| compound | space group | theory | shear strain at the peak stress [%] | ideal shear strength of the (001) planes along a [GPa] |
|---|---|---|---|---|
| tetragonal CaNd₂Ta₂N₆ | I4/mmm, no. 139 | r2SCAN | 22 | 9.16 |
| hexagonal Cr₂GaC | P6₃/mmc, no. 194 | r2SCAN | 15 | 9.73 |
| tetragonal Ba₂CeTa₂N₆ | I4/mmm, no. 139 | r2SCAN | 15 | 5.56 |